Crystal, Space group, Functional, Energy of formation [eV per atom]
Mg2ZnO3, I4/mmm, r²SCAN, -2.5